Simulation summary

DFT (PBEsol) gives orthorhombic BaEuZn4Si3Ge in Amm2, orthorhombic (1 + 1 superlattice) a ΔE_f of -0.39 eV per atom.
r2SCAN+rVV10 gives tetragonal W2RhCo in P4/mmm, tetragonal an average volume per atom of 13.6 A^3/atom.
HSE06 hybrid DFT gives trigonal ordered AgAl0.5Ga0.5S2 in P3m1, trigonal (3 + 3 superlattice) a hole effective mass (harmonic mean over directions) of 0.668 m_e.
PET-OMat-S (machine-learned potential) gives monoclinic MnRuAs2P2 in P2/m, monoclinic (1 + 1 superlattice) a bulk modulus B of 166 GPa.